Simulation summary

compound	symmetry	case	theory	remark	result
cubic InAl$_3$P$_4$	P$\bar{4}$3m, No. 215	In-site Ge (Ge$_{In}$), alloy with ordered site occupancies	DD-RSH-CAM	this method missed its lab check	transition level above valence band (+1/0) 2.25 eV; transition level below conduction band (+1/0) 0.29 eV
α-quartz SiO2	P3221	Zr on Si's site next to interstitial O, in its lowest form at each charge	r2SCAN	not checked against measurements	transition level above valence band (-1/-2) 3.35 eV
MgAl$_2$O$_4$ spinel	Fd$\bar{3}$m, No. 227	Mg-site W (W$_{Mg}$)	G0W0 from r2SCAN + r2SCAN relaxation energies	spin-orbit coupling matters here, and is left out; less sure for a partly filled d or f shell; an unsure finite-size correction; the host's gap may be too narrow; not converged with the cell's size; not checked against measurements	transition level above valence band (+4/+3) 2.40 eV
interstitial O in amorphous Ga-Zn oxide (Ga:Zn = 2:1)	-	at a site where it rests at charge 0 as a peroxide ion, with O bonded to Ga at 1.89 Å, Ga at 2.00 Å, Zn at 2.45 Å, and O bonded to Zn at 1.97 Å, Ga at 2.07 Å	r2SCAN	a learned potential made the glass; not checked against measurements, and a related check on crystals missed; one site in one model	transition level above valence band (0/-2) 0.77 eV
Y$_3$Al$_5$O$_{12}$ garnet	-	Y-site Co (Co$_{Y}$)	r2SCAN with HSE06 band edges	less sure for a partly filled d or f shell; the carriers may be the host's own; a charge may not be stable; the host's gap may be too narrow; this method missed its lab check	transition level above valence band (+2/+1) 0.57 eV; transition level below conduction band (+2/+1) 5.69 eV
tetragonal perovskite PbTiO$_3$	-	Ti-site Ca (Ca$_{Ti}$)	HSE06	the host's gap is unsure	transition level above valence band (0/-2) 0.32 eV; transition level below conduction band (0/-2) 2.80 eV
HfZrO$_4$	P$\bar{1}$, No. 2	O-site P (P$_{O}$), ordered alloy, host site 2i (neighbors: 1 × Hf, 2 × Zr, 1 × O, ⟨d⟩ = 2.20 Å)	DD-RSH-CAM	the carriers may be the host's own; a charge may not be stable; this method missed its lab check	transition level above valence band (-1/-3) 6.21 eV; transition level below conduction band (-1/-3) 0.32 eV
ferroelectric LiNbO3	R3c	Hf on Nb's site	DD-RSH-CAM	spin-orbit coupling matters here, and is left out; less sure for a partly filled d or f shell; this method missed its lab check	transition level above valence band (+3/+1) 1.97 eV; transition level below conduction band (+3/+1) 4.22 eV; transition level above valence band (+1/-1) 1.99 eV; transition level below conduction band (+1/-1) 4.21 eV